As substituting for Ge (site 3 of 3) in Pd4GeSi [P-6] (1 in 6) was studied in PET-OMAD-S (machine-learned potential), where its ΔE<sub>sub</sub> equals 0.6 eV.
Within r²SCAN+SOC, Ga replacing Si (next to 2 Si and 2 Sn) in ordered Sn<sub>0.25</sub>Si<sub>0.75</sub> [No. 115] (sublattice concentration 1/24) (remark: doubtful: it includes the strain energy of another functional's geometry) is found to have a ΔE<sub>sub</sub> of 0.1 eV.
Within PBE+D3(BJ), Ta replacing W (next to 5 S and 1 Se) in W<sub>3</sub>S<sub>5</sub>Se [No. 8] (sublattice concentration 1/9) is found to have a ΔE<sub>sub</sub> of -0.8 eV.
Ge replacing Si (site 1 of 3) in ordered Sn<sub>0.5</sub>Si<sub>0.5</sub>C [No. 156] (sublattice concentration 1/9) was studied in DFT-PBEsol, where its ΔE<sub>sub</sub> equals 0.9 eV.
Hf substituting for Sc in ScOs2 [P63/mmc] (1 in 12) was studied in MACE-MPA-0 (machine-learned potential), where its ΔE<sub>sub</sub> equals -0.1 eV.
N replacing S in rock-salt scandium monosulfide (sublattice concentration 1/16) was studied in DFT-r2SCAN, where its ΔE<sub>sub</sub> equals 0.5 eV.
Within DFT-PBE, Se replacing Cl in Ba<sub>2</sub>F<sub>2</sub>BrCl [No. 99] (sublattice concentration 1/4) (remark: doubtful: it includes the strain energy of another functional's geometry) is found to have a ΔE<sub>sub</sub> of 3.2 eV.
Within PET-OMat-S (machine-learned potential), Ga replacing Si (4-fold site) in Sn<sub>2</sub>GeSi<sub>3</sub>N<sub>8</sub> [No. 44] (sublattice concentration 1/6) is found to have a ΔE<sub>sub</sub> of 1.6 eV.
Sb replacing P (3-fold site) in MoNiP [No. 189] (sublattice concentration 1/9) was studied in DFT-r2SCAN (remark: doubtful: it includes the strain energy of another functional's geometry), where its ΔE<sub>sub</sub> equals 3.0 eV.
Mo substituting for Ti in TiTaSi4 [C2] (1 in 5) was studied in DFT-PBEsol, where its ΔE<sub>sub</sub> equals 1.4 eV.
Sb replacing Se (next to 2 Mo and 1 W) in a sheet of ordered W<sub>0.5</sub>Mo<sub>0.5</sub>Se<sub>2</sub> (sublattice concentration 1/24) was studied in DFT-r2SCAN, where its ΔE<sub>sub</sub> equals 2.2 eV.
Within DFT (LDA), Sn replacing In (site 3 of 3) in ordered In<sub>1.5</sub>Ga<sub>0.5</sub>O<sub>3</sub> [No. 146] (sublattice concentration 1/12) (remark: doubtful: it includes the strain energy of another functional's geometry) is found to have a ΔE<sub>sub</sub> of 0.6 eV.
Al replacing Ti in Mg<sub>2</sub>TiGeO<sub>6</sub> [No. 146] (sublattice concentration 1/4) was studied in DFT-PBEsol, where its ΔE<sub>sub</sub> equals 2.9 eV.
Sc substituting for Ti in α-Ti [P63/mmc] (1 in 36) was studied in MACE-MPA-0 (machine-learned potential), where its ΔE<sub>sub</sub> equals 0.2 eV.
Sn replacing Al (next to 2 Ir and 6 Rh) in IrRh<sub>2</sub>Al<sub>3</sub> [No. 12] (sublattice concentration 1/12) was studied in DFT (LDA), where its ΔE<sub>sub</sub> equals 2.3 eV.
Within MACE-MPA-0 (machine-learned potential), Ge replacing Al (next to 8 Al, 1 Nb and 3 Ta) in ordered Ta<sub>0.5</sub>Nb<sub>0.5</sub>Al<sub>3</sub> [No. 12] (sublattice concentration 1/18) is found to have a ΔE<sub>sub</sub> of 0.5 eV.
Vanadium replacing Sn in HfSnS<sub>4</sub> [No. 164] (sublattice concentration 1/4) was studied in PBE+D3(BJ), where its ΔE<sub>sub</sub> equals -0.3 eV.
Within DFT (LDA), Sn replacing Sb in K<sub>5</sub>CuSb<sub>2</sub> [No. 166] (1 in every 8, with +1.2% equibiaxial strain parallel to (0001) in the ordered crystal's frame) (remark: doubtful: it includes the strain energy of another functional's geometry) is found to have a ΔE<sub>sub</sub> of 1.5 eV.
As replacing P in beta-lithium phosphate [No. 31] (sublattice concentration 1/4) was studied in DFT-r2SCAN (remark: doubtful: it includes the strain energy of another functional's geometry), where its ΔE<sub>sub</sub> equals 4.2 eV.
C replacing N (site 3 of 6) in InGa<sub>4</sub>YN<sub>6</sub> [No. 156] (sublattice concentration 1/18) was studied in DFT-PBE (remark: doubtful: it includes the strain energy of another functional's geometry), where its ΔE<sub>sub</sub> equals 2.9 eV.
P replacing Ge in ordered Sn<sub>0.625</sub>Ge<sub>0.375</sub> [No. 215] (sublattice concentration 1/12) was studied in DFT-r2SCAN, where its ΔE<sub>sub</sub> equals 0.3 eV.
Within PBE+D3(BJ), I replacing Te (4-fold site) in NaAlTe<sub>2</sub> [No. 38] (sublattice concentration 1/18) is found to have a ΔE<sub>sub</sub> of -0.2 eV.
Ga replacing Si (next to 3 Ge, 3 Mo, 2 Si and 2 W) in WMo<sub>3</sub>Ge<sub>4</sub>Si<sub>4</sub> [No. 99] (sublattice concentration 1/8) was studied in PET-OMAD-S (machine-learned potential), where its ΔE<sub>sub</sub> equals 0.5 eV.
P replacing C (site 6 of 6) in ZrSiC<sub>2</sub> [No. 156] (sublattice concentration 1/18) was studied in DFT-PBEsol, where its ΔE<sub>sub</sub> equals -1.0 eV.
Within DFT (LDA), a substitutional Ge impurity at the Al site (Ge_Al) (site 2 of 4) in monoclinic Al2GaInN4 [#8] (1/8 substitution) (remark: doubtful: it includes the strain energy of another functional's geometry) is found to have a ΔE<sub>sub</sub> of 3.9 eV.
Within MACE-MPA-0+D3(BJ) (machine-learned potential), Ge replacing P in antimony phosphate (SbPO<sub>4</sub>) [No. 11] (sublattice concentration 1/4) is found to have a ΔE<sub>sub</sub> of 3.3 eV.
Ge substituting for Al (next to 6 Al, 2 Cu, 2 Mo and 2 Ta) in TaMoCuAl5 [P4/mmm] (1 in 20) was studied in revTPSS (remark: doubtful: it includes the strain energy of another functional's geometry), where its ΔE<sub>sub</sub> equals -0.3 eV.
Sb replacing Si (site 2 of 2) in 4H-silicon carbide (+1.2% (0001) epitaxial strain, dopant fraction 1/16) was studied in DFT-r2SCAN (remark: doubtful: it includes the strain energy of another functional's geometry), where its ΔE<sub>sub</sub> equals 4.9 eV.
Within MACE-MPA-0 (machine-learned potential), Mg replacing Zn in ordered Zn<sub>0.25</sub>Cd<sub>0.75</sub>O [No. 215] (sublattice concentration 1/4) is found to have a ΔE<sub>sub</sub> of -2.4 eV.
Zn replacing Ga in CuAu-ordered copper gallium diselenide (sublattice concentration 1/8) was studied in PET-OMAD-S (machine-learned potential), where its ΔE<sub>sub</sub> equals 0.0 eV.
Pb replacing Sb in La<sub>5</sub>Sb<sub>3</sub> [No. 193] (sublattice concentration 1/12) was studied in PET-OMAD-S (machine-learned potential), where its ΔE<sub>sub</sub> equals 1.1 eV.
Bi replacing Sn in SnSi<sub>5</sub> [No. 156] (sublattice concentration 1/4) was studied in PET-OMat-S (machine-learned potential), where its ΔE<sub>sub</sub> equals 1.1 eV.